| Compound | Space group | Method | Result |
|---|---|---|---|
| Ba2CrWO6 | I4/mmm | r²SCAN+U+rVV10 | atomic volume 12.8 Å³ per atom |
| LiCu3SeS | P21, monoclinic | DFT (r2SCAN) | atomic volume 18.5 Å³ per atom |
| LiNi2TiO6 | R3, rhombohedral | DFT (r2SCAN) | maximum atomic magnetic moment μ_max 1.81 μ_B; net magnetization 0.38 T |
| AgTiBS4 | Cmcm | DFT (r2SCAN) | magnetic moment per atom 0.00 μB per atom |